Computed values

PtRbO6Cl (P312, no. 149) / r2SCAN meta-GGA (remark: without LO-TO splitting) / highest Γ-point phonon frequency 749 cm^-1
Sn2HfGeN4 (Cm) / DFT (PBEsol) (remark: without LO-TO splitting) / highest Γ-point phonon frequency 777 cm^-1
Al2Se3 (Cc, no. 9), -1% biaxial strain in the (001) plane / r2SCAN meta-GGA (remark: without LO-TO splitting) / highest Γ-point phonon frequency 428 cm^-1
In2Ga4NP4As (P1), +1% biaxial strain in the (100) plane, other dimensions held / PET-OMAD-S+D3(BJ) (machine-learned potential) (remark: without LO-TO splitting) / highest Γ-point phonon frequency 529 cm^-1
In2Ag2MgSr (P-3m1, no. 164) / HSE06 hybrid DFT (remark: without LO-TO splitting) / highest Γ-point phonon frequency 178 cm^-1
Cd2PbSnSeTe3 (Pm, no. 6) / DFT (PBEsol) (remark: without LO-TO splitting) / highest Γ-point phonon frequency 166 cm^-1
PbSc3 (Pm-3m, no. 221) / DFT (PBEsol) (remark: without LO-TO splitting) / highest Γ-point phonon frequency 206 cm^-1
ordered CdS0.25Se0.75 (R3m, no. 160), +2% biaxial strain in the (0001) plane, other dimensions held / HSE06 hybrid DFT (remark: without LO-TO splitting) / highest Γ-point phonon frequency 263 cm^-1
CuHf2As3 (P-4m2) / r2SCAN meta-GGA (remark: without LO-TO splitting) / highest Γ-point phonon frequency 218 cm^-1
YHBrI (P63mc, no. 186), -1% uniaxial strain along [0001] / HSE06+D3 (remark: without LO-TO splitting) / highest Γ-point phonon frequency 1020 cm^-1
FeMnB2 (Amm2, no. 38) / HSE06 hybrid DFT (remark: without LO-TO splitting) / highest Γ-point phonon frequency 776 cm^-1
NbHfGe2 (Imm2, no. 44) / HSE06 hybrid DFT (remark: without LO-TO splitting) / highest Γ-point phonon frequency 276 cm^-1
AuLiH2 (R-3m, no. 166) / optB88-vdW (remark: without LO-TO splitting) / highest Γ-point phonon frequency 1999 cm^-1
ordered AlP0.4As0.6 (I-4m2, no. 119) / vdW-DF2 (remark: without LO-TO splitting) / highest Γ-point phonon frequency 419 cm^-1
Sn2Cd3SSe4 (Imm2) / r2SCAN meta-GGA (remark: without LO-TO splitting) / highest Γ-point phonon frequency 293 cm^-1
Cu2ZrSc3 (P4/mmm, no. 123), -2.4% biaxial strain in the (001) plane / DFT (PBEsol) (remark: without LO-TO splitting) / highest Γ-point phonon frequency 216 cm^-1